First-principles data

Compound & Method & Remark & Formation energy [eV per atom] \\
\hline
Si0.82Al0.18Ox glass & r2SCAN & a learned potential made the glass & -2.929 \\
Te0.49Ge0.3As0.11Si0.1 glass & r²SCAN+D3 & a learned potential made the glass & 0.0527 \\
aluminum silicon oxynitride glass (Al0.56Si0.44O1.008N0.474) & r2SCAN & a learned potential made the glass & -2.359 \\
amorphous Ga11Ge8Te81 & r²SCAN+D3 & a learned potential made the glass & -0.00946 \\